| Formula | Symmetry | Case | Theory | Remark | Result |
|---|---|---|---|---|---|
| bare Rh(111) surface | - | Cl atom (bonded to Hf, and to Rh of the surface; one of 3 alike) of intact adsorbed HfCl4, coverage 1.01 × 10¹⁴ cm⁻² | r2SCAN on r2SCAN+rVV10 geometries | - | ground-state QTAIM charge of Cl -0.55 e; QTAIM charge of Cl in the presence of the core hole, including the hole's charge -0.02 e; Bader electrons gained by the adsorbate upon core-hole creation (overestimates the charge transfer) 0.59; difference between the highest and lowest initial-state Cl 2p3/2 shifts of like atoms 0.15 eV |
| zinc-blende GaAs | F-43m | N on As's site next to Si on Ga's site, charge -1, atom: Ga with 1 N at 1.96 Å and 3 As at 2.44 to 2.54 Å, 2.0 Å from the defect | r²SCAN | - | Ga Bader charge q (ground state) 0.92 e; Δq_Bader(Ga) relative to the pristine bulk 0.25 e |
| otherwise hydrogen-covered GaN(0001) surface | - | reaction C2H5* + H* → C2H6(g) (recombinative desorption) at two neighbouring top atoms (Ga-C2H5 and Ga-H), 0.75 ML H coverage, 1.05 nm² surface cell | r2SCAN+rVV10 | - | transition-state Bader charge of the reacting H atom 0.06 e; transition-state Bader charge of the reacting C atom -0.36 e |
| SiO2 on (11-20)-oriented SiC (4H polytype) | - | mean line of the regular Si atoms inside the 4H-SiC in a stack | PBEsol on HSE06 geometries | one small model of the interface; the frozen core made Si's shifts 12% too large in test molecules | RMS deviation of per-atom initial-state Si 2p shifts from their mean 0.04 eV |
| baddeleyite-type hafnia | - | interstitial Na diffusion, path: the lowest for long-range travel within one plane, charge +1 | r²SCAN | a rival form or path lies close; not checked against measurements | migration barrier at a hydrostatic volumetric strain of -1.5% 2.723 eV; migration barrier at a hydrostatic volumetric strain of +1.5% 2.667 eV; migration barrier E_m (ε_biaxial = -2%, (001) plane) 3.023 eV; migration barrier E_m (ε_biaxial = +2%, (001) plane) 2.316 eV; migration energy at -1% strain under uniaxial stress along [100] 2.679 eV; migration energy at +1% strain under uniaxial stress along [100] 2.694 eV |
| AlCl3 adsorbed on CH3-terminated Si(111), with one CH3 on each top Si atom | - | molecular adsorbate, areal density 0.87 nm⁻² | RPA@PBEsol//r2SCAN+rVV10 | not checked against measurements; counts from the monomer, though the vapour can be largely dimers | energy of adsorption, negative when adsorption is favorable -0.39 eV |
| aqueous half-reaction [MoO3Cl2(H2O)]²⁻ + H⁺ + e⁻ ⇌ [MoO2Cl2(OH)]²⁻ + H2O | - | - | PBE0-D3(BJ)/SMD//B3LYP-D4 with no outer waters | the same calculation in ωB97M-V/SMD missed its lab check; the method's mean absolute error on like measurements is 0.38 V | standard reduction potential vs. SHE 0.16 V |
| PSG with a cation fraction P/(P + Si) of 1/9 (model Si32P4O74) | - | reaction P=O + NH3 → P(NH2)-OH of one molecule with one P=O bond, at one 1.45 Å bond picked for a low transition state and for a low product, with the attacked P bonded to 4 O, and the double bond's O to 1 P | r2SCAN+rVV10 | barely checked against measurements; the glass is a bond-switching model; probably about 0.2 eV too low, to judge by coupled cluster on molecules | TS energy (relative to the isolated molecule and bare glass) 1.23 eV |
| transition state for the oxidative addition reaction RhCl(CO) + CH4 → RhH(CH3)Cl(CO) in the gas phase | - | triplet pathway | ωB97X-D3(BJ) | - | interatomic distance R(C-H) of the cleaving bond 1.90 Å; Mayer bond index of the breaking C···H bond 0.19; incipient Rh–C bond distance 2.08 Å; MBO(Rh···C) for the bond being formed 0.84; incipient Rh–H bond distance 1.56 Å; MBO(Rh···H) for the bond being formed 0.77 |
| amorphous InGaZnO4 of low density (4.75 g/cm³) | - | O atom (bonded to 2 Ga and 1 Zn; 2.84 Å from the defect) at an O vacancy holding one H (charge -1; as H on metal; the missing O was bonded to 2 In and 1 Ga; nearest metals Ga at 1.9 Å, In at 2.0 Å, In at 3.1 Å, Zn at 3.1 Å and In at 3.8 Å) | LAK on r2SCAN geometries | such values missed their lab check; a learned potential made the glass; it may ionize in a larger cell; metals trap two of the electrons, and in HSE06 such forms are almost never as stable as charge +1 | C_Q(¹⁷O) 4.69 MHz |
| α-quartz SiO2 | P3221 | Ga on Si's site next to N on O's site, charge -1, spin 1/2, about C1 symmetry, nucleus: O with 1 Si at 1.58 Å and 1 Ga at 1.81 Å, 2.98 Å from the atom with the most spin | r2SCAN on HSE06 geometries | - | ¹⁷O quadrupole coupling constant -4.17 MHz; Voronoi spin population of the atom 0.007 electrons |
| outward diffusion of H at the Nb(110) surface | - | 1.6 H atoms/nm², from its most stable site up to 2.15 Å deep to that on the surface, no tunneling | RPBE + harmonic transition-state theory on rescaled rev-vdW-DF2 geometries and vibrations | - | log₁₀(k/s⁻¹) at 200 °C 11.4; log₁₀(k/s⁻¹) at 300 °C 11.7; log₁₀(k/s⁻¹) at 400 °C 12.0 |